{"formula": "Mg2SnZnO4 (magnesium tin zinc oxide)", "sg": "Pm", "case": "Ga(Sn), 1 in every 4 substituted", "xc": "r²SCAN", "energy of substitution [eV]": -0.13}
{"formula": "Y4InSnC2", "sg": "P-6m2", "case": "(11-20) surface, 8.9 Å film", "xc": "BEEF-vdW", "remark": "doubtful", "electronic DOS in a window of about ±0.2 eV centered on the Fermi energy [states/eV per atom]": 0.562}
{"formula": "RhPd8 intermetallic", "sg": "I4/mmm", "case": "(110) surface plane, slab thickness = 17.4 Å", "xc": "r²SCAN+SOC", "electronic DOS in a window of about ±0.2 eV centered on the Fermi energy [states/eV per atom]": 2.009}
{"formula": "In3P2Sb", "sg": "P3m1", "case": "P(i)^0, 48-atom simulation cell, with respect to the elemental phases", "xc": "r²SCAN", "defect formation enthalpy ΔHf [eV]": 2.73}
{"formula": "SnTe3 (tin telluride)", "sg": "P4/nmm", "xc": "r²SCAN", "lattice constant a [Å]": 4.425, "lattice parameter c [Å]": 13.21, "density [g/cm³]": 6.441, "nearest-neighbor distance averaged over all atoms [Å]": 3.094, "shortest interatomic distance [Å]": 3.059}
{"formula": "CrV2MoN4 (chromium vanadium molybdenum nitride)", "sg": "P3m1", "xc": "GGA-PBEsol", "lowest q = 0 optical phonon frequency ν_opt (minus sign if imaginary) [cm^-1]": 157.5}
{"formula": "TiNb3B4 (titanium niobium boride)", "sg": "Pmm2", "case": "Ga(B) (site 4 of 4), 1 in every 16 substituted", "xc": "r²SCAN", "energy of substitution [eV]": 2.18}
{"formula": "ZrTaC2", "sg": "R-3m", "case": "Hf substituting for Zr, 1 in 8", "xc": "r²SCAN", "lattice constant a [Å]": 3.234, "lattice parameter c [Å]": 31.74, "average bond length at the dopant site (6 nearest neighbors) [Å]": 2.313, "ΔV/V (per-atom volumes) [%]": -0.275}